With r2SCAN, we obtain for Mg2ZrS4 [P4122] a rate of change of the band gap with pressure of -14.3 meV/GPa, a calculated dE_g/d ln V of 1.02 eV, a calculated volume deformation potential of the minimum direct band gap of 1.02 eV and a bulk modulus of elasticity of 71.1 GPa.